Computed values

compound; symmetry; case; functional; remark; log₁₀(N_vac/N_host) for a trapped C fraction of 0.5 at T = 100 °C; log₁₀(N_vac/N_host) for a trapped C fraction of 0.5 at T = 400 °C; log₁₀(N_vac/N_host) for a trapped C fraction of 0.5 at T = 800 °C
pentatitanium trisilicide; P6_3/mcm; C at a vacancy trap on the Si sublattice; RPBE on rescaled r²SCAN geometries; not checked against measurements; -4.4; -3.0; -2.3
hafnium mononitride; Fm-3m; C at a vacancy trap on the Hf sublattice; r²SCAN+rVV10 on rescaled r²SCAN geometries; not checked against measurements; -10.1; -5.5; -3.3
IrO2; P42/mnm; C trapped at a vacancy of Ir; RPBE on rescaled r²SCAN geometries; not checked against measurements; -55.3; -30.8; -19.4